DFT results

monoclinic Cs6HBr5 [C2/m] was studied in r2SCAN + spin-orbit coupling, where its energy separation of the spin-split valence bands equals 0.00 meV, its linear-in-k valence-band spin-splitting parameter equals 0.00 eV Å, its spin splitting Δ_CB equals 0.00 meV and its conduction-band spin-splitting constant α equals 0.00 eV Å.
Within r2SCAN + spin-orbit coupling, alpha-ADN ((NH4)(N3O4)) is found to have an energy separation of the spin-split valence bands of 0.00 meV, a linear-in-k valence-band spin-splitting parameter of 0.00 eV Å, a spin splitting Δ_CB of 0.00 meV and a conduction-band spin-splitting constant α of 0.00 eV Å.
rhombohedral HgCdS2 [R3m] was studied in r2SCAN + spin-orbit coupling, where its energy separation of the spin-split valence bands equals 7 meV, its linear-in-k valence-band spin-splitting parameter equals 0.43 eV Å, its spin splitting Δ_CB equals 0.00 meV and its conduction-band spin-splitting constant α equals 0.22 eV Å.
Within r2SCAN + spin-orbit coupling, trigonal SrCa(OH)2Br2 [P3m1] is found to have an energy separation of the spin-split valence bands of 0.00 meV and a spin splitting Δ_CB of 0.00 meV.
orthorhombic CsLa2CuTeS3 [Cmcm] was studied in r2SCAN + spin-orbit coupling, where its energy separation of the spin-split valence bands equals 0.00 meV, its linear-in-k valence-band spin-splitting parameter equals 0.00 eV Å, its spin splitting Δ_CB equals 0.00 meV and its conduction-band spin-splitting constant α equals 0.00 eV Å.
cubic Cd4Al6O12Se [I-43m] was studied in r2SCAN + spin-orbit coupling, where its energy separation of the spin-split valence bands equals 0.00 meV and its spin splitting Δ_CB equals 0.00 meV.
trigonal SrTa2O6 [P-31m] was studied in r2SCAN + spin-orbit coupling, where its energy separation of the spin-split valence bands equals 0.00 meV, its linear-in-k valence-band spin-splitting parameter equals 0.00 eV Å, its spin splitting Δ_CB equals 0.00 meV and its conduction-band spin-splitting constant α equals 0.00 eV Å.
Within r2SCAN + spin-orbit coupling, rhombohedral CsInBrCl [R3m] is found to have an energy separation of the spin-split valence bands of 62 meV and a spin splitting Δ_CB of 0.00 meV.
monoclinic PbTi3O7 [P21/m] was studied in r2SCAN + spin-orbit coupling, where its energy separation of the spin-split valence bands equals 0.00 meV, its linear-in-k valence-band spin-splitting parameter equals 0.00 eV Å, its spin splitting Δ_CB equals 0.00 meV and its conduction-band spin-splitting constant α equals 0.00 eV Å.
tetragonal Ac3Pa2N5S2 [I4/mmm] was studied in r2SCAN + spin-orbit coupling, where its energy separation of the spin-split valence bands equals 0.00 meV, its linear-in-k valence-band spin-splitting parameter equals 0.00 eV Å, its spin splitting Δ_CB equals 0.00 meV and its conduction-band spin-splitting constant α equals 0.00 eV Å.
Within r2SCAN + spin-orbit coupling, monoclinic SnSbS2Br [P21/m] is found to have an energy separation of the spin-split valence bands of 0.00 meV, a linear-in-k valence-band spin-splitting parameter of 0.00 eV Å, a spin splitting Δ_CB of 0.00 meV and a conduction-band spin-splitting constant α of 0.00 eV Å.
Within r2SCAN + spin-orbit coupling, quartz-type GaPO4 is found to have an energy separation of the spin-split valence bands of 1 meV and a spin splitting Δ_CB of 0.00 meV.
Within r2SCAN + spin-orbit coupling, trigonal NaMgScCl6 [P-31c] is found to have an energy separation of the spin-split valence bands of 0.00 meV, a linear-in-k valence-band spin-splitting parameter of 0.00 eV Å, a spin splitting Δ_CB of 0.00 meV and a conduction-band spin-splitting constant α of 0.00 eV Å.
BaY2Te4 [Pnma] was studied in r2SCAN + spin-orbit coupling, where its energy separation of the spin-split valence bands equals 0.00 meV, its linear-in-k valence-band spin-splitting parameter equals 0.00 eV Å, its spin splitting Δ_CB equals 0.00 meV and its conduction-band spin-splitting constant α equals 0.00 eV Å.
Within r2SCAN + spin-orbit coupling, orthorhombic Rb2HfS3 [Cmcm] is found to have an energy separation of the spin-split valence bands of 0.00 meV, a linear-in-k valence-band spin-splitting parameter of 0.00 eV Å, a spin splitting Δ_CB of 0.00 meV and a conduction-band spin-splitting constant α of 0.00 eV Å.
Within r2SCAN + spin-orbit coupling, trigonal InGaF6 [P-31c] is found to have an energy separation of the spin-split valence bands of 0.00 meV, a linear-in-k valence-band spin-splitting parameter of 0.00 eV Å, a spin splitting Δ_CB of 0.00 meV and a conduction-band spin-splitting constant α of 0.00 eV Å.
Within r2SCAN + spin-orbit coupling, orthorhombic CsRbAgP [Ama2] is found to have an energy separation of the spin-split valence bands of 0.00 meV, a linear-in-k valence-band spin-splitting parameter of 0.05 eV Å and a spin splitting Δ_CB of 0.00 meV.
Within r2SCAN + spin-orbit coupling, orthorhombic Tl3TaSe2S2 [Fmm2] is found to have an energy separation of the spin-split valence bands of 13 meV, a linear-in-k valence-band spin-splitting parameter of 0.39 eV Å, a spin splitting Δ_CB of 45 meV and a conduction-band spin-splitting constant α of 0.46 eV Å.
Within r2SCAN + spin-orbit coupling, triclinic C14H14Cl4O [P-1] is found to have an energy separation of the spin-split valence bands of 0.00 meV, a linear-in-k valence-band spin-splitting parameter of 0.00 eV Å, a spin splitting Δ_CB of 0.00 meV and a conduction-band spin-splitting constant α of 0.00 eV Å.
Zn2Al2S5 [P21] was studied in r2SCAN + spin-orbit coupling, where its energy separation of the spin-split valence bands equals 0.00 meV and its spin splitting Δ_CB equals 0.00 meV.
C10H18O4S2 [P21/c] was studied in r2SCAN + spin-orbit coupling, where its energy separation of the spin-split valence bands equals 0.00 meV, its linear-in-k valence-band spin-splitting parameter equals 0.00 eV Å, its spin splitting Δ_CB equals 0.00 meV and its conduction-band spin-splitting constant α equals 0.00 eV Å.
Within r2SCAN + spin-orbit coupling, Li3VSe4 [P-43m] is found to have an energy separation of the spin-split valence bands of 0.00 meV, a linear-in-k valence-band spin-splitting parameter of 0.07 eV Å and a spin splitting Δ_CB of 0.00 meV.
monoclinic K5NaI6 [C2/m] was studied in r2SCAN + spin-orbit coupling, where its energy separation of the spin-split valence bands equals 0.00 meV, its linear-in-k valence-band spin-splitting parameter equals 0.00 eV Å, its spin splitting Δ_CB equals 0.00 meV and its conduction-band spin-splitting constant α equals 0.00 eV Å.
rhombohedral RbSc(SeO3)(SeO4) [R-3m] was studied in r2SCAN + spin-orbit coupling, where its energy separation of the spin-split valence bands equals 0.00 meV, its linear-in-k valence-band spin-splitting parameter equals 0.00 eV Å, its spin splitting Δ_CB equals 0.00 meV and its conduction-band spin-splitting constant α equals 0.00 eV Å.